Mg14InSn (#123)
functional: DFT-r2SCAN
imaginary part of the interband dielectric function at 3 eV: 4.5
imaginary part of the interband dielectric function at 5 eV: 0.90